Calculated properties

- F9 Ir2 Pd1 [P321]: r2SCAN root-mean-square displacement of Pd along one axis at 298 K 0.102 Å, root-mean-square displacement of Ir along one axis at 298 K 0.082 Å, root-mean-square displacement of F along one axis at 298 K 0.127 Å
- C4H4Li2O6 [C2221]: r2SCAN+rVV10 root-mean-square displacement of Li along one axis at 298 K 0.136 Å, root-mean-square displacement of H along one axis at 298 K 0.171 Å, root-mean-square displacement of C along one axis at 298 K 0.112 Å, root-mean-square displacement of O along one axis at 298 K 0.134 Å
- Ge1 In2 Se1 [I-42d]: r2SCAN+rVV10 root-mean-square displacement of In along one axis at 298 K 0.125 Å, root-mean-square displacement of Ge along one axis at 298 K 0.119 Å, root-mean-square displacement of Se along one axis at 298 K 0.111 Å
- Ac1 Fe2 O8 Sr3 [Amm2]: r2SCAN+U root-mean-square displacement of Sr along one axis at 298 K 0.077 Å, root-mean-square displacement of Fe along one axis at 298 K 0.062 Å, root-mean-square displacement of Ac along one axis at 298 K 0.069 Å, root-mean-square displacement of O along one axis at 298 K 0.087 Å